First-principles data

With LDA, we obtain for YLuTa$_{2}$O$_{8}$ (C2) (remark: doubtful: it includes the strain energy of another functional's geometry) a formation energy of -3.62 eV/atom. Calculations on Ga4SiGe3P4 (Cm) with PET-MAD-S 1.6 (machine-learned potential) yield a formation energy of -0.31 eV/atom. With MACE-MPA-0 (machine-learned potential), we obtain for Ti6InGa (P-6m2) a formation energy of -0.22 eV/atom. With r2SCAN-L, we obtain for Mo2ReS5Te (Cm) (remark: doubtful: it includes the strain energy of another functional's geometry) a formation energy of -0.67 eV/atom. With r2SCAN, we obtain for Zn$_{3}$HgSe$_{4}$ (Amm2) a formation energy of -0.63 eV/atom. Calculations on Pd$_{10}$CdIn (C2/m) with HSE06 yield a formation energy of -0.37 eV/atom. With PET-OMat-S (machine-learned potential), we obtain for Ru$_{2}$Ir$_{2}$Co (Immm) a formation energy of 0.04 eV/atom. Calculations on Mg2PbHg3Se3Te3 (Cm) with PET-MAD-S 1.6 (machine-learned potential) yield a formation energy of -0.62 eV/atom. Calculations on BaZn$_{3}$Al (I4mm) with PBEsol yield a formation energy of -0.18 eV/atom. With MS0, we obtain for HfNbSe4 (P2/m) (remark: doubtful: it includes the strain energy of another functional's geometry) a formation energy of -1.04 eV/atom. With PBEsol, we obtain for TiV (Pm$\bar{3}$m) (remark: not the ground state; doubtful) a formation energy of 0.13 eV/atom. Calculations on BaPb$_{2}$SrO$_{4}$ (Cmmm) with MACE-MPA-0 (machine-learned potential) yield a formation energy of -1.92 eV/atom. Calculations on Ag$_{5}$Sn$_{2}$ (P4/mmm) with PBEsol yield a formation energy of 0.04 eV/atom. With PET-OMat-S (machine-learned potential), we obtain for VB$_{4}$ (Immm) a formation energy of -0.30 eV/atom. With r2SCAN, we obtain for KRuO$_{3}$ (P4/mmm) a formation energy of -1.31 eV/atom. With PET-MAD-S 1.6 (machine-learned potential), we obtain for BaAg$_{2}$InSn (I$\bar{4}$m2) a formation energy of -0.36 eV/atom. Calculations on NaHf$_{2}$N$_{3}$ (P$\bar{3}$m1) with PBEsol yield a formation energy of -1.60 eV/atom. Calculations on TaCoIr$_{2}$ (I$\bar{4}$m2) with PBEsol yield a formation energy of -0.41 eV/atom. With RPA@r2SCAN, we obtain for TiRuRhSn (F$\bar{4}$3m) a formation energy of -0.65 eV/atom. With PET-OMat-S+D3(BJ) (machine-learned potential), we obtain for Te4As3PI4 (P3m1) a formation energy of -0.23 eV/atom. With TM, we obtain for Hf$_{4}$GaPb (I422) a formation energy of -0.25 eV/atom. With r2SCAN, we obtain for CsNaMg$_{2}$P$_{2}$ (P4mm) a formation energy of -0.74 eV/atom. Calculations on TaNbO2I4 (Cm) with r2SCAN+rVV10 (remark: doubtful: it includes the strain energy of another functional's geometry) yield a formation energy of -1.64 eV/atom. With r2SCAN, we obtain for Cd$_{2}$SnSiP$_{4}$ (I$\bar{4}$) a formation energy of -0.23 eV/atom. Calculations on Au3Zn (P-6m2) with r2SCAN yield a formation energy of -0.09 eV/atom. With MACE-MPA-0 (machine-learned potential), we obtain for Rh$_{2}$PdAl (P4/mmm) a formation energy of -0.45 eV/atom. Calculations on CuYGe (P63mc) with PBEsol yield a formation energy of -0.74 eV/atom. Calculations on KScHf$_{2}$O$_{6}$ (Imm2) with SevenNet-0 (machine-learned potential) yield a formation energy of -3.23 eV/atom. Calculations on Zr$_{2}$TiC (P$\bar{6}$m2) with HSE06 yield a formation energy of -0.50 eV/atom. With HSE06, we obtain for BaRu$_{2}$BP (I4mm) a formation energy of -0.77 eV/atom. Calculations on Mg$_{2}$BeCdS$_{4}$ (R3m) with PBEsol yield a formation energy of -1.06 eV/atom. Calculations on InAl$_{3}$As$_{3}$Bi (P3m1) with PET-OMat-S (machine-learned potential) yield a formation energy of -0.22 eV/atom.